Within PBE0-D3(BJ)/SMD//B3LYP-D4, the aqueous-phase hydrolysis of the Ge-Si linkage by water in the Ge(SiH3)2(OH)-SiH3 cluster representing SiGe (in neat water with 3 additional explicit waters, direct route without adduct formation) (remark: this method missed its lab check; the change with temperature is unreliable; ωB97M-V's barriers for Ge and SiGe are far above those from measured etch rates) is found to have a log10 of the per-bond transition state theory rate in s⁻¹ at 80 °C in pure H2O of -12.1 and a log10 of the per-bond transition state theory rate in s⁻¹ at 160 °C in pure H2O of -9.0.
Within LC-ωPBE-D3(BJ)/SMD//B3LYP-D4, the aqueous cleavage of the Si-O bond of Si(OSiH3)3-OH (a cluster model of SiO2) by F⁻ with NH4⁺ (3 further explicit waters, etchant at 1 mol/L, its parts already together, associative path) (remark: this method missed its lab check; the change with temperature is unreliable) is found to have a log10 of the Eyring rate constant per bond (s⁻¹) at 80 °C and 1 M preassociated etchant of 0.1.
the aqueous cleavage of the In-O bond of In(OH)2(H2O)-OGa(OH)2(H2O) (a cluster model of an oxide of In, Ga, Zn or Sn, such as IGZO or ITO) by F⁻ (3 further explicit waters, etchant at 1 mol/L, a path on which the metal first binds the new group) was studied in LC-ωPBE-D3(BJ)/SMD//B3LYP-D4 (remark: this method missed its lab check; the change with temperature is unreliable; the metal has fewer neighbors than in many solids, so may react far more easily than its film; the metal may hold too few waters; ωB97M-V's barriers on metals are below measured ones; forms with a further bridge, which can be much lower, were left out), where its log10(k_Eyring/s⁻¹) per bond at 80 °C with 1 mol/L etchant equals 8.3.
Within PBE0-D3(BJ)/SMD//B3LYP-D4, Si–N bond cleavage in the silicon oxynitride cluster model Si(OSiH3)2(NH2)-NHSiH3 by HF2⁻ in aqueous solution (associative attack at 1 molar etchant, with 3 more water molecules included explicitly) (remark: this method missed its lab check; the change with temperature is unreliable; probably overstates the barrier, as another protonated group would leave first; ωB97M-V's Si-N barriers are far below those from measured etch rates) is found to have a log10(k_Eyring/s⁻¹) per bond at 80 °C with 1 mol/L etchant of 4.7.
Within PBE0-D3(BJ)/SMD//B3LYP-D4, the aqueous cleavage of the Si-O bond of Si(OH)3-OSi(OH)3 (a cluster model of SiO2) by acid hydrolysis with H3O⁺ (4 further explicit waters, etchant at 1 mol/L, associative path) (remark: this method missed its lab check; the change with temperature is unreliable; probably too high, as the hydronium must stay beside the bond) is found to have a log10(k_Eyring/s⁻¹) per bond at 80 °C with 1 mol/L etchant of -1.1 and a log10(k_Eyring/s⁻¹) per bond at 160 °C with 1 mol/L etchant of -0.5.
the Ge(SiH3)2(OH)-H + CH3CO3H reaction in water (Ge-H bond oxidation, SiGe cluster model) (3 additional explicit water molecules, 1 M etchant, single-step oxidation) was studied in PBE0-D3(BJ)/SMD//B3LYP-D4 (remark: this method missed its lab check; the change with temperature is unreliable; B3LYP-D4 and ωB97M-V disagree, so the saddle may be misplaced; ωB97M-V's barriers for Ge and SiGe are far above those from measured etch rates), where its log10(k_Eyring/s⁻¹) per bond at 80 °C with 1 mol/L etchant equals -2.6.
the aqueous cleavage of the Ga-O bond of Ga(OH)2(H2O)-OGa(OH)2(H2O) (a cluster model of Ga2O3) by acid hydrolysis with H3O⁺ (3 further explicit waters, etchant at 1 mol/L, hydrolysis) was studied in PBE0-D3(BJ)/SMD//B3LYP-D4 (remark: this method missed its lab check; the change with temperature is unreliable; the metal has fewer neighbors than in many solids, so may react far more easily than its film; the metal may hold too few waters; ωB97M-V's barriers on metals are below measured ones; forms with a further bridge, which can be much lower, were left out), where its log10(k_Eyring/s⁻¹) per bond at 80 °C with 1 mol/L etchant equals 8.4 and its log10(k_Eyring/s⁻¹) per bond at 160 °C with 1 mol/L etchant equals 6.9.
Within ωB97M-V/C-PCM//B3LYP-D4, the aqueous cleavage of the Zn-O bond of Zn(OH)(H2O)2-OGa(OH)2(H2O) (a cluster model of an oxide of In, Ga, Zn or Sn, such as IGZO or ITO) by oxalic acid (3 further explicit waters, etchant at 1 mol/L, a path on which the metal first binds the new group) (remark: this method missed its lab check; the change with temperature is unreliable; the metal has fewer neighbors than in many solids, so may react far more easily than its film; the metal may hold too few waters; ωB97M-V's barriers on metals are below measured ones; forms with a further bridge, which can be much lower, were left out) is found to have a log10(k_Eyring/s⁻¹) per bond at 80 °C with 1 mol/L etchant of 9.0.
the aqueous cleavage of the Si-H bond of Si-H at a corner of a ten-atom cage cut from silicon and capped with H, as on a (111) face (a cluster model of silicon) by F⁻ (associative attack at 1 molar etchant, with 3 more water molecules included explicitly) was studied in ωB97M-V/C-PCM//B3LYP-D4 (remark: this method missed its lab check; the change with temperature is unreliable), where its log10(k_Eyring/s⁻¹) per bond at 80 °C with 1 mol/L etchant equals -9.5.
Within ωB97M-V/C-PCM//B3LYP-D4, the Si–N bond-breaking reaction between H3PO4 and Si(NH2)F2-N(SiH3)2 (silicon nitride in the cluster approximation) under aqueous conditions (associative attack at 1 molar etchant, with 3 more water molecules included explicitly) (remark: this method missed its lab check; the change with temperature is unreliable; ωB97M-V's Si-N barriers are far below those from measured etch rates) is found to have a log10(k_Eyring/s⁻¹) per bond at 80 °C with 1 mol/L etchant of 5.1 and a log10(k_Eyring/s⁻¹) per bond at 160 °C with 1 mol/L etchant of 4.4.
the Si-O bond-breaking step in wet etching of Al silicate by aqueous H3PO4 (cluster model Si(OH)3-OAl(OH)2(H2O)) (associative attack at 1 molar etchant, with 3 more water molecules included explicitly) was studied in LC-ωPBE-D3(BJ)/SMD//B3LYP-D4 (remark: this method missed its lab check; the change with temperature is unreliable; the metal has fewer neighbors than in many solids, so may react far more easily than its film; the metal may hold too few waters; forms with a further bridge, which can be much lower, were left out), where its log10(k_Eyring/s⁻¹) per bond at 80 °C with 1 mol/L etchant equals 4.8 and its log10(k_Eyring/s⁻¹) per bond at 160 °C with 1 mol/L etchant equals 4.0.
the aqueous cleavage of the Si-O bond of Si(NHSiH3)(OSiH3)(OH)-OSiH3 (a cluster model of silicon oxynitride) by F⁻ (3 further explicit waters, etchant at 1 mol/L, associative path) was studied in ωB97M-V/C-PCM//B3LYP-D4 (remark: this method missed its lab check; the change with temperature is unreliable), where its log10(k_Eyring/s⁻¹) per bond at 80 °C with 1 mol/L etchant equals 1.8.
the aqueous cleavage of the Si-Ge bond of SiH2(GeH3)-GeH3 (a cluster model of SiGe) by HO2⁻ (keeping its O-O bond) (3 further explicit waters, etchant at 1 mol/L, associative path) was studied in ωB97M-V/C-PCM//B3LYP-D4 (remark: this method missed its lab check; the change with temperature is unreliable; ωB97M-V's barriers for Ge and SiGe are far above those from measured etch rates), where its log10(k_Eyring/s⁻¹) per bond at 80 °C with 1 mol/L etchant equals 7.3.
Within ωB97M-V/C-PCM//B3LYP-D4, NH4⁺-assisted cleavage by F⁻ of the Si–O bond in a Si(OH)3-OSiH3 cluster representing SiO2 in water (explicit solvation by 3 extra waters, 1 molar etchant in preassociated form, associative channel) (remark: this method missed its lab check; the change with temperature is unreliable) is found to have a log10 of the Eyring rate constant per bond (s⁻¹) at 80 °C and 1 M preassociated etchant of 2.4.
the cleavage of the Si–O bond by aqueous OH⁻ in the Si(OSiH3)2F-OSiH3 cluster model of SiO2 (associative attack at 1 molar etchant, with 3 more water molecules included explicitly) was studied in LC-ωPBE-D3(BJ)/SMD//B3LYP-D4 (remark: this method missed its lab check; the change with temperature is unreliable), where its log10(k_Eyring/s⁻¹) per bond at 80 °C with 1 mol/L etchant equals 4.4.
the aqueous cleavage of the Si-F bond of Si(SiH3)3-F (a cluster model of silicon after a halogen's etch) by water (helped by F⁻) (associative attack at 1 molar etchant, with 3 more water molecules included explicitly) was studied in LC-ωPBE-D3(BJ)/SMD//B3LYP-D4 (remark: this method missed its lab check; the change with temperature is unreliable), where its log10(k_Eyring/s⁻¹) per bond at 80 °C with 1 mol/L etchant equals 2.9.
rupture of the Si–O bond of SiF3-OSiH3 (a molecular model of SiO2) by F⁻-assisted water attack in aqueous medium (associative attack at 1 molar etchant, with 3 more water molecules included explicitly) was studied in LC-ωPBE-D3(BJ)/SMD//B3LYP-D4 (remark: this method missed its lab check; the change with temperature is unreliable), where its log10(k_Eyring/s⁻¹) per bond at 80 °C with 1 mol/L etchant equals 4.4.
Within LC-ωPBE-D3(BJ)/SMD//B3LYP-D4, the cleavage of the Ge–Sn bond by aqueous OH⁻ in the GeH3-SnH3 cluster model of GeSn (3 extra explicit H2O, [etchant] = 1 M, direct route, no adduct) (remark: this method missed its lab check; the change with temperature is unreliable) is found to have a log10(k_Eyring/s⁻¹) per bond at 80 °C with 1 mol/L etchant of -5.2.
Within ωB97M-V/C-PCM//B3LYP-D4, the aqueous cleavage of the Si-Ge bond of SiH2(GeH3)-GeH3 (a cluster model of SiGe) by two HF (3 further explicit waters, etchant at 1 mol/L, its parts already together, direct path with no adduct) (remark: this method missed its lab check; the change with temperature is unreliable; ωB97M-V's barriers for Ge and SiGe are far above those from measured etch rates) is found to have a log10 of the Eyring rate constant per bond (s⁻¹) at 80 °C and 1 M preassociated etchant of -6.6.
Within ωB97M-V/C-PCM//B3LYP-D4, the cleavage of the Ge–Si bond by aqueous HF2⁻ in the GeF3-SiH3 cluster model of SiGe (associative attack at 1 molar etchant, with 3 more water molecules included explicitly) (remark: this method missed its lab check; the change with temperature is unreliable; ωB97M-V's barriers for Ge and SiGe are far above those from measured etch rates) is found to have a log10(k_Eyring/s⁻¹) per bond at 80 °C with 1 mol/L etchant of -8.0.
the aqueous cleavage of the Si-Si bond of Si(OH)3-SiH2BH3⁻ (a cluster model of boron-doped silicon) by F⁻ (3 further explicit waters, etchant at 1 mol/L, associative path) was studied in DLPNO-CCSD(T)/CBS//B3LYP-D4 plus ωB97M-V/SMD solvation (remark: this method missed its lab check; the change with temperature is unreliable; continuum solvation is poor at so high a charge), where its log10(k_Eyring/s⁻¹) per bond at 80 °C with 1 mol/L etchant equals -6.2.
the oxidative attack of H2O2 on the Ge–Si bond of the Ge(SiH3)2(OH)–SiH3 cluster model of SiGe in water (3 additional explicit water molecules, 1 M etchant, stepwise oxidation) was studied in PBE0-D3(BJ)/SMD//B3LYP-D4 (remark: this method missed its lab check; the change with temperature is unreliable; ωB97M-V's barriers for Ge and SiGe are far above those from measured etch rates), where its log10(k_Eyring/s⁻¹) per bond at 80 °C with 1 mol/L etchant equals -3.2.
the Si etch reaction in which HF2⁻(aq) accompanied by NH4⁺(aq) cleaves the Si-Si bond of the model cluster Si(OH)3-SiH3 (explicit solvation by 3 extra waters, 1 molar etchant in preassociated form, associative channel) was studied in ωB97M-V/C-PCM//B3LYP-D4 (remark: this method missed its lab check; the change with temperature is unreliable), where its log10 of the Eyring rate constant per bond (s⁻¹) at 80 °C and 1 M preassociated etchant equals -1.0.
the aqueous oxidation of the Si-Si bond of SiF3-Si(SiH3)3 (a cluster model of silicon) by H2O2 (3 further explicit waters, etchant at 1 mol/L, multistep oxidation) was studied in LC-ωPBE-D3(BJ)/SMD//B3LYP-D4 (remark: this method missed its lab check; the change with temperature is unreliable), where its log10(k_Eyring/s⁻¹) per bond at 80 °C with 1 mol/L etchant equals 0.2.